crystal, space group, system, method, calculated lowest direct band-gap energy E_dir [eV]
Al2As3Ga2P, "Cm, no. 8", +2% uniaxial deformation along [100], HSE06@PBE, 1.795
vacancy-ordered double perovskite Cl6Cs2Pb, -, "ε = +2.25% along [111], all other strain components zero", RPBE, 1.099
AlB3N4, Pmm2, -, GW (G0W0 from PBE), 4.426
AsH3Mg3, "Pm-3m, no. 221", -, GLLB-SC, 4.776